First-principles data

| formula | symmetry | case | method | remark | E_f [eV atom⁻¹] | expt. |
|---|---|---|---|---|---|---|
| ordered Al0.25In0.125Ga0.625As | Cm | - | PBE | - | -0.36 | - |
| titanium disulphide (TiS2) | I-42d | - | PBE | - | -1.12 | TiS2 (hexagonal, P-3m1): formation enthalpy = -407.1 kJ/mol (298 K) |
| Ag2CuSn | P2_1/m | - | PBE | - | 0.02 | - |
| Sn2GeTe6 | - | 2D slab | PBE+D3(BJ) | doubtful: it includes the strain energy of another functional's geometry | 0.08 | - |
| Nb5C2N3 | P-6m2 | - | PBEsol | - | -0.90 | - |
| FeB-type titanium monoboride | - | - | PBEsol | - | -0.89 | formation enthalpy = -160 kJ/mol (298 K) |
| zirconium orthogermanate (ZrGeO4) | C2/m | - | MACE-MPA-0 (machine-learned potential) | - | -2.59 | - |
| PbSi4C5 | R3m | - | PET-OMat-S (machine-learned potential) | - | 0.25 | - |
| ordered Ga0.4Al0.6As | I-4m2 | - | PET-MAD-S 1.6+D3(BJ) (machine-learned potential) | - | -0.53 | - |
| ordered LiCl0.75Br0.25 | R-3m | - | PBEsol | - | -1.95 | - |
| ordered Sn0.75Ge0.25Te0.5S0.5Se | - | 2D slab | r2SCAN | doubtful: it includes the strain energy of another functional's geometry | -0.25 | - |
| Zr3WO8 | P1 | - | PBEsol | - | -3.05 | - |
| BiSbSeTe2 | C2/m | - | r²SCAN+D4 | doubtful: it includes the strain energy of another functional's geometry | -0.26 | - |
| Ga3Se2S | Cm | - | PET-OMat-S+D3(BJ) (machine-learned potential) | - | -0.61 | - |
| In5GaTe2Se4 | Cm | - | PET-OMat-S+D3(BJ) (machine-learned potential) | - | -0.41 | - |
| ordered KBa1.5Sr1.5 | R3m | - | PBE | - | 0.10 | - |
| CaSiTe3 | R3m | - | rev-vdW-DF2 | - | -0.42 | - |
| NaKHCl | I-4m2 | - | MACE-MPA-0 (machine-learned potential) | - | -1.05 | - |
| Mo3ReS8 | Pmm2 | - | r²SCAN+D3(BJ) | - | -0.89 | - |
| Ba3Sr3PbSnO2 | P-4m2 | - | SevenNet-0+D3(BJ) (machine-learned potential) | - | -1.55 | - |
| NiCoAl | F-43m | - | revPBE | doubtful: it includes the strain energy of another functional's geometry | 0.10 | - |
| InGaAl2N4 | P3m1 | - | LDA | doubtful: it includes the strain energy of another functional's geometry | -1.05 | - |
| Cu2ReBr6 | R-3 | - | rev-vdW-DF2 | - | -0.47 | - |
| Al6P2As3Sb | Cm | - | PBE | - | -0.46 | - |